First-principles data

With r2SCAN+rVV10, we obtain for CsLi2AlAs2 (Ibam) an average volume per atom of 23.1 Å³ per atom. Calculations on a (110)-oriented surface of tetragonal CuMnCrO4 (P4122) with learned potential, on a structure that it relaxed and DFT didn't yield an E_ads of CO (MLIP energy and geometry, no DFT relaxation) of -0.75 eV, an E_ads of H2O (MLIP energy and geometry, no DFT relaxation) of -0.93 eV and a MLIP adsorption energy difference (CO minus H2O) on an MLIP-relaxed structure without DFT relaxation of 0.18 eV. With r2SCAN+U, we obtain for trigonal Mg2Ni2Ta2O9 (P3c1) a theoretical band gap of 3.80 eV. Calculations on triclinic KW5ReAsTe7 (P1) with r²SCAN yield a formation energy with respect to competing phases of 93 meV per atom, an atomisation energy per atom of 4.63 eV/atom and a DOS at the Fermi level of 0.39 per eV per atom. Calculations on the (001) surface of Ca4SnSe4S (C2/m) with r²SCAN yield a γ_surf of 0.36 J/m². With r²SCAN, we obtain for tetragonal Y5Ir3 (P4/ncc) a bulk elastic modulus of 89 GPa. With r²SCAN, we obtain for orthorhombic CaCoSi (Pnma) a bulk elastic modulus of 73 GPa. With r²SCAN, we obtain for MnSi (P4/mmm) a shear modulus of elasticity of 74 GPa and a Young's modulus of elasticity of 186 GPa. Calculations on the (11-20) surface of Cu4S3 (P63/m) with GGA-PBEsol yield a vacuum work function of 5.67 eV. Calculations on triclinic Ba2Sr2Ni8V7MoO32 (P1) with r2SCAN+U yield a maximum local moment m_max of 1.69 Bohr magnetons, a volume magnetization μ0M of 0.00 T and a magnetic energy difference ΔE = E_other − EFM (lowest-energy other order) of -8 meV per magnetic atom. With r2SCAN+rVV10, we obtain for hexagonal NaSrSb (P-62m) an average volume per atom of 31.5 Å³ per atom. With r²SCAN, we obtain for tetragonal Ni5AlSe (P4/mmm) a formation energy per atom of -0.28 eV/atom. Calculations on tetragonal NaTl4In5Se10 (I4/mcm) with r2SCAN+rVV10 yield a formation energy per atom of -0.72 eV/atom. With r²SCAN, we obtain for Mg2Cd3ZnO6 (C2/m) an average volume per atom of 11.2 Å³ per atom. Calculations on cubic titanium(IV) nitride (Ti3N4) (Pm-3m) with r2SCAN+rVV10 yield an average volume per atom of 10.1 Å³ per atom. With r2SCAN+rVV10, we obtain for orthorhombic Cs3Ga2AsSe3 (Pnma) a shear modulus of elasticity of 10 GPa and a Young's modulus of elasticity of 27 GPa.